Calculated properties

Ac<sub>2</sub>HfO<sub>5</sub> (space group Pnma) | r2SCAN | magnetic moment 0.00 μB per atom
RbSb<sub>4</sub>F<sub>13</sub> (space group I-4) | HSE06 | calculated band gap 6.07 eV
titanium oxide sulfate (space group P2<sub>1</sub>2<sub>1</sub>2<sub>1</sub>), window: 120 400 | r2SCAN+rVV10 | scattering efficiency of the strongest Raman line between 120 and 400 cm⁻¹ 152.2 10⁻⁹ per cm and steradian | scattering efficiency of all the Raman lines between 120 and 400 cm⁻¹, longitudinal ones aside 990.1 10⁻⁹ per cm and steradian | share of the strongest Raman line between 120 and 400 cm⁻¹ in the spectrum's area 6 % | highest vibration at Γ, without the longitudinal shift 1265 cm⁻¹
MgRu<sub>2</sub>Al<sub>2</sub> (space group I4/mmm) | r2SCAN | density 6.47 g/cm³ | cohesive energy 4.75 eV/atom | states at Fermi level 0.493 per eV per atom
ScAlSb2O6 (space group R3) | r2SCAN with spin-orbit coupling | band gap with spin-orbit coupling in r2SCAN 3.18 eV
tungsten tetrachloride oxide (space group I4) | r2SCAN+rVV10 | magnetic moment 0.00 μB per atom
BaCaCuGa (space group Amm2) | r2SCAN | calculated band gap 0.00 eV
PdAuAl<sub>4</sub> (space group I4<sub>1</sub>/amd) | r2SCAN | width of the clear window above the lowest plasmon 0.00 eV | width of the hyperbolic range of photon energy 0.00 eV | chroma C* 58 | lightness L* 88 | redness a* 2 | yellowness b* 58
LiSrBi2Br (space group Pmmn) | r2SCAN+rVV10 | density 6.82 g/cm³ | energy above competing phases 40 meV/atom | cohesive energy 3.12 eV/atom | states at Fermi level 0.28 per eV per atom
Sn<sub>3</sub>Se<sub>2</sub>S<sub>4</sub> (space group P-3m1) | r2SCAN+rVV10 | formation energy -0.49 eV per atom
bismuth(III) bromide (space group P2<sub>1</sub>/c) | r2SCAN | electronic permittivity 5.31
La<sub>3</sub>Th<sub>5</sub> (space group Im-3m) | r2SCAN+rVV10 | volume 32.3 Å³ per atom
CaPd3 (space group Pm-3m) | PBEsol | logarithmic mean energy of the phonons that couple 10.6 meV | product of λ and the phonons' mean square energy 38 meV²
silicon(IV) selenide (space group I-42d), neutral Se-site vacancy (V<sub>Se</sub>) | r2SCAN | energy of a vacancy of the most electronegative element 2.24 eV | change of the net moment by a vacancy 0.00 μB
BaOs<sub>2</sub>As<sub>2</sub> (space group I4/mmm) | PBEsol | resistivity at 300 K of a square wire 8 nm wide 57.7 μΩ cm
RbAuI<sub>2</sub>Br<sub>2</sub> (space group P2<sub>1</sub>/c) | r2SCAN+rVV10 | hole mass in the heaviest direction 20.15 mₑ | holes' distance to the next band at their edge 0.20 eV | electrons' least distance to the next band, among the states near their edge 0.00 eV | holes' least distance to the next band, among the states near their edge 0.00 eV | mean mass of the heavier carrier 2.58 mₑ